Computed values

Crystal	Symmetry	Method	Remark	Magnetic moment [μ_B/atom]
Cu4Te3S	Pmm2	r²SCAN+rVV10	-	0.00
Mn2LuSi2	I4/mmm	r2SCAN	-	0.00
V7O13	P-1	HSE06	-	0.45
rock-salt NaCl	Fm-3m	r²SCAN+rVV10	-	0.00
Er5Ge3N	P63/mcm	r²SCAN+rVV10	4f moments left out	0.00
Ti2CdMgO6	R3	r2SCAN	-	0.00
Sc3Sn	P63/mmc	r2SCAN	-	0.59
CrPb3S5	P63/mcm	r2SCAN	-	0.00
Al3Zr2C4	P63/mmc	r2SCAN	-	0.00
In12CuCa4	Im-3m	r2SCAN	-	0.00
V2Zr2C3	R-3m	r2SCAN	-	0.00
BiTlLi2	Fm-3m	r2SCAN	-	0.00
cubic perovskite lithium barium fluoride	-	r2SCAN	-	0.00
Co2BaGe2	I4/mmm	PBEsol	-	0.00
yttrium thiophosphate	P-1	r²SCAN+rVV10	-	0.00
Cs2Al2O9P2	P-1	r2SCAN	-	0.00
strontium tellurite	P21/c	r2SCAN	-	0.00
MnCo3Ga2	Cmmm	r2SCAN	-	0.00
Ni4Rh	I4/mmm	r2SCAN	-	0.79
cadmium germanium phosphide chalcopyrite	-	HSE06	-	0.00
Co2Sc3Ge3	Cmcm	r2SCAN	-	0.00
GaNbZr	P63/mmc	r2SCAN	-	0.00
CeTiGe	I4/mmm	r2SCAN	-	1.01
Cu6PtPd3	P21/m	r2SCAN	-	0.00
MnCaSe2	R-3m	r²SCAN+rVV10	-	0.00
TaIn5Sc3O14	P321	r2SCAN	-	0.00
CoSrN	P42/mmc	r2SCAN	-	0.00
CaSi7N10	Pc	HSE06	-	0.00
NaOsO3	Pnma	r2SCAN	-	0.00
SnZrLi	P4/nmm	r2SCAN	-	0.00
V5CaO7	Cmcm	HSE06	-	0.08
olivine-type SnMg2Se4	-	r²SCAN+rVV10	-	0.00